First-principles data

amorphous InGaZnO4, In atom (with a share of the trapped electrons; neighbours O at 2.15, 2.16, 2.27 and 2.43 Å; nearest metal Zn at 2.94 Å; 1.88 Å from the defect) at an O vacancy (charge 0; the missing O was bonded to 1 In and 2 Zn; nearest metals Zn at 1.9 Å, In at 1.9 Å, Zn at 2.3 Å, Ga at 2.8 Å and Ga at 3.0 Å) / LAK ΔSCF on r2SCAN geometries (remark: not checked against measurements; a learned potential made the glass) / ΔBE(In 3d) relative to the In mean in the defect-free film -0.49 eV